DFT results

Ru(0001), with a quarter layer of O in hcp hollows (2×2), surface O atom (bonded to 3 Ru, and to Si of the adsorbate; 0.2 Å above the adsorbate-free surface's top heavy atom) beside reacted SiHMe3 (split into C3H9Si (on O) and H (on Ru)), coverage 0.99 per nm² by r²SCAN+rVV10 (remark: other products may be lower) → shortest bond length O-Ru 2.12 Å, longest bond length O-Ru 2.15 Å, bond length O-Si (to the adsorbate) 1.70 Å